DFT results

When Sr2SnVO6 (P21/c) is calculated with r2SCAN+U, the Sr-site Vzz is -3.44 ×10²¹ V/m², the ηQ(Sr) is 0.38, the magnitude of CQ(Sr) is 25.3 MHz, the highest Sr NQR frequency is 4.18 MHz, the Sn-site Vzz is 8.15 ×10²¹ V/m² and the ηQ(Sn) is 0.23. When LaPdGa3 (I-4m2) is calculated with r2SCAN, the La-site Vzz is 3.29 ×10²¹ V/m², the ηQ(La) is 0.00, the magnitude of CQ(La) is 16.4 MHz, the highest La NQR frequency is 3.51 MHz, the Pd-site Vzz is -3.32 ×10²¹ V/m² and the ηQ(Pd) is 0.00. We ran r2SCAN+rVV10 on C17H13BrO2Se (P-1) and found that its Se-site Vzz is -32.0 ×10²¹ V/m², its ηQ(Se) is 0.23, its Br-site Vzz is 72.9 ×10²¹ V/m², its ηQ(Br) is 0.06, its magnitude of CQ(Br) is 544 MHz and its highest Br NQR frequency is 272 MHz. When ordered VI1.5Br1.5 (Pm) is calculated with r2SCAN+U+rVV10, the V-site Vzz is 7.30 ×10²¹ V/m², the ηQ(V) is 0.49, the magnitude of CQ(V) is 9.18 MHz and the highest V NQR frequency is 1.92 MHz. We ran r2SCAN+rVV10 on Pb2MgO2Cl2 (C2/m) and found that its O-site Vzz is -2.40 ×10²¹ V/m², its ηQ(O) is 0.49, its magnitude of CQ(O) is 1.49 MHz, its highest O NQR frequency is 0.427 MHz, its Cl-site Vzz is -1.48 ×10²¹ V/m² and its ηQ(Cl) is 0.83. We ran r2SCAN on La2Ag6Ga3 (P-62m) and found that its La-site Vzz is -1.57 ×10²¹ V/m², its ηQ(La) is 0.00, its magnitude of CQ(La) is 7.80 MHz, its highest La NQR frequency is 1.67 MHz, its Ga-site Vzz is -1.79 ×10²¹ V/m² and its ηQ(Ga) is 0.43. When Y5O4(TeO3)2Cl3 (C2/m) is calculated with r2SCAN, the Te-site Vzz is -49.3 ×10²¹ V/m² and the ηQ(Te) is 0.17. We ran r2SCAN on TaNi6Cu (P-6m2) and found that its Ta-site Vzz is -2.92 ×10²¹ V/m², its ηQ(Ta) is 0.00, its magnitude of CQ(Ta) is 224 MHz, its highest Ta NQR frequency is 48.0 MHz, its Cu-site Vzz is 1.14 ×10²¹ V/m² and its ηQ(Cu) is 0.00. When Ti2Pt2Au (P4/mbm) is calculated with r2SCAN, the Ti-site Vzz is -4.01 ×10²¹ V/m², the ηQ(Ti) is 0.90, the magnitude of CQ(Ti) is 24.0 MHz and the highest Ti NQR frequency is 4.69 MHz. When HfFeGa5 (P4/mmm) is calculated with r2SCAN, the Hf-site Vzz is -7.17 ×10²¹ V/m², the ηQ(Hf) is 0.00, the magnitude of CQ(Hf) is 584 MHz, the highest Hf NQR frequency is 125 MHz, the Fe-site Vzz is 3.04 ×10²¹ V/m² and the ηQ(Fe) is 0.00. When TlBi2O4Br (P4/mmm) is calculated with r2SCAN, the Br-site Vzz is 4.11 ×10²¹ V/m², the ηQ(Br) is 0.00, the magnitude of CQ(Br) is 30.7 MHz, the highest Br NQR frequency is 15.4 MHz, the O-site Vzz is -3.24 ×10²¹ V/m² and the ηQ(O) is 0.87. When Ba3CrZr2O9 (C2/m) is calculated with r2SCAN+U, the Cr-site Vzz is -7.93 ×10²¹ V/m², the ηQ(Cr) is 0.05, the magnitude of CQ(Cr) is 28.8 MHz, the highest Cr NQR frequency is 14.4 MHz, the Zr-site Vzz is -2.18 ×10²¹ V/m² and the ηQ(Zr) is 0.31. We ran r2SCAN+rVV10 on Tl3Cd2Cl7 (Pbam) and found that its Cd-site Vzz is -3.45 ×10²¹ V/m² and its ηQ(Cd) is 0.60. We ran r2SCAN on Ni7Cu4Zn (P-1) and found that its Zn-site Vzz is 1.26 ×10²¹ V/m², its ηQ(Zn) is 0.11, its magnitude of CQ(Zn) is 3.72 MHz and its highest Zn NQR frequency is 1.11 MHz. We ran r2SCAN+rVV10 on SrGeAs2 (I-42d) and found that its Sr-site Vzz is 5.14 ×10²¹ V/m², its ηQ(Sr) is 0.00, its magnitude of CQ(Sr) is 37.9 MHz, its highest Sr NQR frequency is 6.32 MHz, its Ge-site Vzz is 5.92 ×10²¹ V/m² and its ηQ(Ge) is 0.00. We ran r2SCAN on MgNi4Si6 (I-42m) and found that its Mg-site Vzz is 0.60 ×10²¹ V/m², its ηQ(Mg) is 0.00, its magnitude of CQ(Mg) is 2.89 MHz, its highest Mg NQR frequency is 0.868 MHz, its Ni-site Vzz is -2.12 ×10²¹ V/m² and its ηQ(Ni) is 0.57.